Simulation summary

According to r2SCAN, a neutral N vacancy (site 4 of 8) in Y3Sc4InN8 in R3m (48-atom cell) has an average outward breathing displacement of the defect's nearest neighbours of 0.102 Å and a maximum host-atom displacement Δr_max of 0.130 Å.

According to HSE06, a neutral vacant N site (3-fold site) in SrN₆ in Fddd, No. 70 (supercell of 56 atoms) has an average outward breathing displacement of the defect's nearest neighbours of -0.779 Å and a maximum host-atom displacement Δr_max of 0.847 Å.

According to r2SCAN, a neutral vacant Al site (site 5 of 6) in Ru₃IrCu₂Al₆ in P4mm, No. 99 (supercell of 48 atoms) has an average outward breathing displacement of the defect's nearest neighbours of -0.154 Å and a maximum host-atom displacement Δr_max of 0.200 Å.

At the r2SCAN level, a neutral vacant Cu site in LiCuAl₂Se₄ in I4̄2m, No. 121 (supercell of 32 atoms) shows an average outward breathing displacement of the defect's nearest neighbours of -0.075 Å and a maximum host-atom displacement Δr_max of 0.090 Å.

At the r2SCAN level, a neutral Rh-on-Mg antisite in SrMgRh₂Ge₂ in P4mm, No. 99 (supercell of 24 atoms) shows an average outward breathing displacement of the defect's nearest neighbours of -0.078 Å and a maximum host-atom displacement Δr_max of 0.295 Å.

According to r2SCAN, a neutral vacant N site in Hf₄ZnN₂S in P6̄m2, No. 187 (supercell of 32 atoms) has an average outward breathing displacement of the defect's nearest neighbours of 0.027 Å and a maximum host-atom displacement Δr_max of 0.048 Å.

At the r2SCAN level, a neutral vacant Zn site (site 3 of 4) in Mg₃Zn₄S₇ in Cm, No. 8 (supercell of 42 atoms) shows an average outward breathing displacement of the defect's nearest neighbours of 0.046 Å and a maximum host-atom displacement Δr_max of 0.090 Å.

At the r2SCAN level, a neutral Ga-on-Pt antisite in Mg3Pt2PdGa3 in P31m (27-atom cell) shows an average outward breathing displacement of the defect's nearest neighbours of 0.064 Å and a maximum host-atom displacement Δr_max of 0.230 Å.